finite-field PBEsol predicts that those unreacted O-H bonds that were held in place (3 per cell) around the step Mo(CO)6 → Mo(CO)5* + CO on HfO₂(-111) (monoclinic, hydroxylated, terminal OH 2.3/nm², bridging OH 2.3/nm²) (1.3 nm² supercell) (remark: not checked against measurements; the product may have lower forms; each bond is taken as a local mode) has a summed infrared intensity of their stretches (after the step, field normal to the surface) of 74 km/mol.
finite-field PBEsol predicts that those unreacted Ge-H bonds that were held in place (7 per cell) around the step Ge-H* + SiMe3(NMe2) → Ge-NMe2* + SiHMe3 on hydrogen-terminated germanium (100)-(2×1) with one hydrogen atom at each end of every dimer (1.3 nm² supercell) (remark: not checked against measurements; the product may have lower forms; each bond is taken as a local mode) has a summed infrared intensity of their stretches (after the step, field normal to the surface) of 152 km/mol.
finite-field PBEsol gives those unreacted O-H bonds that were held in place (16 per cell) around the step O-H* + O-Hf(OH)3* → (O)2Hf(OH)2* + H2O (earlier: HfCl4 binds at O-H and loses Cl as HCl, then H2O replaces the grafted group's Cl with OH, releasing HCl (three times)) on surface-hydroxylated α-Al₂O₃(0001) with bridge-bonded OH at an areal density of 15.3 nm⁻² (1.4 nm² supercell) (remark: not checked against measurements; each bond is taken as a local mode) a summed infrared intensity of their stretches (before the step, field normal to the surface) of 106 km/mol.
finite-field PBEsol gives those unreacted O-H bonds that were held in place (4 per cell) around the step O-HfCl3* + H2O → O-HfCl2(OH)* + HCl (earlier: HfCl4 binds at O-H and loses Cl as HCl) on (101) surface of α-cristobalite SiO₂ with 4.9 Q³ silanols/nm² (1.6 nm² supercell) (remark: not checked against measurements; the product may have lower forms; each bond is taken as a local mode) a summed infrared intensity of their stretches (after the step, field normal to the surface) of 204 km/mol.
finite-field PBEsol predicts that those unreacted O-H bonds that were held in place (1 per cell) around the step O-H* + O-AlMe2* → (O)2AlMe* + CH4 (earlier: AlMe3 monomer binds at O-H and loses Me as CH4) on amorphous InGaZnO₄ surface with 6.9 OH groups per nm² (1.2 nm² supercell) (remark: not checked against measurements; one small patch, and a learned potential made the glass; another conformer than in r2SCAN+rVV10; each bond is taken as a local mode) has a summed infrared intensity of their stretches (before the step, field normal to the surface) of 16 km/mol.
finite-field PBEsol predicts that those unreacted O-H bonds that were held in place (1 per cell) around the step O-H* + SiMe3(NMe2) → O-SiMe3* + HNMe2 on Si₀.₅Ge₀.₅(100) with OH on the Si atom and H on the Ge atom of every dimer, alternating sides along the row (1.2 nm² supercell) (remark: not checked against measurements; one random arrangement of the alloy; each bond is taken as a local mode) has a summed infrared intensity of their stretches (before the step, field normal to the surface) of 18 km/mol.